At the HISS level, an N dangling bond (backed by three Al) with Se in place of the N near the interface of Al2O3 on Al0.25Ga0.75N(0001) (1.3 Å into the Al0.25Ga0.75N from interface 2, the N face, (000-1), of Al0.25Ga0.75N against Al2O3) (remark: one site in one model; not checked against measurements) shows a passivation reaction energy (negative if exothermic) exchanging atoms with trigonal Se and N2 molecules (Fermi level at mid-gap of Al0.25Ga0.75N) of -0.40 eV.